DFT results

gaseous Ru(cod)(CO), name: carbonyl(1,5-cyclooctadiene)ruthenium by binary-encounter-Bethe (BEB) theory on Hartree-Fock orbitals with an ωB97M-V threshold (remark: not checked against measurements; Hartree-Fock's electronic state may differ from DFT's) → σ_max (total electron-impact ionization) 28.5 Å², electron energy at the ionization cross section maximum 76 eV
gaseous SiCl2(CO), name: carbonyldichlorosilicon by binary-encounter-Bethe (BEB) theory on Hartree-Fock orbitals with an ωB97M-V threshold (remark: not checked against measurements) → σ_max (total electron-impact ionization) 11.8 Å², electron energy at the ionization cross section maximum 72 eV
gaseous MoFCl2, name: dichlorofluoromolybdenum by binary-encounter-Bethe (BEB) theory on Hartree-Fock orbitals with an ωB97M-V threshold (remark: not checked against measurements; Hartree-Fock's electronic state may differ from DFT's) → σ_max (total electron-impact ionization) 10.8 Å², electron energy at the ionization cross section maximum 80 eV
gaseous SiMe3(OiPr), name: isopropoxytrimethylsilane by binary-encounter-Bethe (BEB) theory on Hartree-Fock orbitals with an ωB97M-V threshold (remark: not checked against measurements) → σ_max (total electron-impact ionization) 20.8 Å², electron energy at the ionization cross section maximum 76 eV